DFT results

Task: estimate the optB86b-vdW on r2SCAN geometries result for solute Sn atoms in zirconium carbide ZrC (Fm-3m, #225) (chemical potentials bounded by the elemental phases or spontaneous vacancy formation, competing compounds not considered) (remark: the same calculation in r2SCAN missed its lab check; this route is in doubt).
Answer: activation energy for Zr-vacancy-mediated diffusion at equilibrium under Zr-rich conditions, referenced to the most stable site 11.30 eV and C-rich equilibrium activation enthalpy of diffusion via V_Zr, with its most stable site as the zero of energy 9.48 eV

Task: estimate the DFT (r2SCAN) result for solute Os atoms in zirconium silicide ZrSi2 (Cmcm, #63) (chemical potentials bounded by the elemental phases or spontaneous vacancy formation, competing compounds not considered) (remark: this method missed its lab check; this route is in doubt).
Answer: activation energy for Zr-vacancy-mediated diffusion at equilibrium under Zr-rich conditions, referenced to the most stable site 10.03 eV and Si-rich equilibrium activation enthalpy of diffusion via V_Zr, with its most stable site as the zero of energy 6.86 eV